First-principles data

Compound & Space group & Case & Theory & Remark & Result \\
\hline
trigonal LaIrRhO$_6$ & P312, no. 149 & - & r²SCAN & not the ground state & net spin moment 0.33 μB/atom \\
trigonal Mg$_2$PbS$_3$ & P-3m1, no. 164 & (11-20) surface, 5.7 Å film & HSE06 & - & average nearest-neighbor distance ⟨d$_{NN}$⟩ 2.586 Å; distance between the top and bottom atomic planes of the slab 4.143 Å; separation of the closest pair of atoms 2.498 Å \\
monoclinic Ta$_8$NbV$_5$ & Pm, no. 6 & - & r²SCAN & doubtful: it includes the strain energy of another functional's geometry & formation energy from the elements 0.04 eV atom⁻¹ \\
rhombohedral HfS$_2$ & R-3m, no. 166 & 2D form, 1 layer & LDA & - & cleavage energy 0.15 J m⁻² \\
tetragonal CsK$_2$Br$_3$ & I4/mmm, no. 139 & - & r²SCAN & - & Voigt–Reuss–Hill shear modulus 6.77 GPa; Young's modulus E in the Hill approximation 17.47 GPa; C$_{11}$ 22.29 GPa; C$_{12}$ 14.96 GPa; C$_{13}$ 4.13 GPa; C$_{33}$ 33.36 GPa \\
Ge5S2Se2Te & R3m & (11-20) surface, 7.8 Å film & r²SCAN & - & surface formation energy 0.21 J m⁻² \\
CsCl-type TiRu & - & substitutional sodium impurity at the titanium site, 1 in 16 & HSE06 & doubtful: it includes the strain energy of another functional's geometry & substitution energy E$_{sub}$ 4.16 eV \\
orthorhombic V$_{13}$W$_3$ & Amm2, no. 38 & substitutional molybdenum impurity at the tungsten site (next to 12 V and 2 W), 1 in 6 & r²SCAN & - & substitution energy E$_{sub}$ -0.12 eV \\
Ta3MnRu2 & - & (110) film, about 9 Å thick, with V for the outermost Mn & HSE06 & doubtful & work function 4.61 eV \\
monoclinic ordered BeCl$_{1.5}$I$_{0.5}$ & Cm, no. 8 & substitutional gallium impurity at the beryllium site, 1 in 12 & r²SCAN+rVV10 & - & substitution energy E$_{sub}$ 2.32 eV \\
orthorhombic Ti$_3$Ru$_3$Ir$_2$PtSn$_3$ & Imm2, no. 44 & - & MACE-MPA-0 (machine-learned potential) & - & Voigt–Reuss–Hill shear modulus 86.54 GPa; Young's modulus E in the Hill approximation 229.1 GPa; maximum phonon frequency at Γ (simulation cell) 252.1 cm⁻¹; E$_{mix}$ (ref. TiRuIrSn and TiRuPtSn, both I-4m2) -4.201 meV per atom; Poisson's ratio (Voigt–Reuss–Hill average) 0.324; polycrystalline longitudinal sound velocity 5.231 km/s \\
monoclinic Au$_8$InSn$_2$ & C2/m, no. 12 & (100) surface, 22.1 Å film & r²SCAN & doubtful: it includes the strain energy of another functional's geometry & surface formation energy 0.44 J m⁻² \\
trigonal Pb$_2$SnS$_2$Te & P3m1, no. 156 & - & PBEsol & - & theoretical energy separation between the highest filled and lowest empty states 0.158 eV; theoretical widest gap in the density of states around E$_F$ 0.255 eV \\
tetragonal Tl$_2$MnSiSe$_4$ & I-42m, no. 121 & neutral silicon vacancy, 32-atom cell & LDA & not the ground state & net spin magnetic moment per cell 16 μB; maximum local spin moment 4.465 μB \\
Ni7GeSb2P2 & I4/mmm & As substituting for Ge, 1 in 4 & PBEsol & doubtful: it relaxed to a cell whose proportions differ from the given one's by over 8% & mean density of states in a window of roughly ±0.4 eV centred on E$_F$ 0.460 states/eV per atom \\
monoclinic MgCd$_4$ZnS$_6$ & Pm, no. 6 & - & r²SCAN & - & a-axis length 7.059 Å; lattice constant b 4.064 Å; unit-cell edge length c 9.979 Å \\
monoclinic Pb$_2$HgS$_3$ & C2/m, no. 12 & - & HSE06 & - & a-axis length 12.49 Å; lattice constant b 6.051 Å; unit-cell edge length c 4.247 Å; ρ 7.570 g/cm^3; average nearest-neighbor distance ⟨d$_{NN}$⟩ 2.578 Å; ∠(a, c) of the conventional cell 103.6 ° \\
trigonal GeGaSbSe & P3m1, no. 156 & 2D form, 1 layer & PET-OMAD-S+D3(BJ) (machine-learned potential) & - & formation energy from the elements -0.06 eV atom⁻¹ \\
tetragonal La$_4$Y$_4$Sc & I4/mmm, no. 139 & (001) surface, 5.1 Å film & PBEsol & - & work function 2.93 eV \\
hexagonal Sc$_6$Zr$_2$Ag & P-62m, no. 189 & (10-10) surface, 14.6 Å film & HSE06 & - & work function 3.58 eV \\
tetragonal RhNiCu$_2$ & I-4m2, no. 119 & (100) surface, 7.3 Å film & PBEsol & - & net spin moment 0.25 μB/atom \\
trigonal YCu$_3$P$_2$ & P-3m1, no. 164 & (11-20) surface, 5.9 Å film & PBEsol & - & work function 4.33 eV \\
MoSi2-type Ti$_2$Pd & I4/mmm, no. 139 & substitutional lead impurity at the palladium site, 1 in 9 & r²SCAN & - & a-axis length 3.116 Å; unit-cell edge length c 10.10 Å; average distance from the impurity site to the 8 nearest atoms 2.823 Å; atomic volume change ΔΩ/Ω$_0$ 2.574 % \\
Hg3ZnTe4 & Amm2 & Li substituting for Hg (site 1 of 2), 1 in 12 & HSE06 & - & theoretical widest gap in the density of states around E$_F$ 0.618 eV; theoretical energy separation between the highest filled and lowest empty states 0.000 eV \\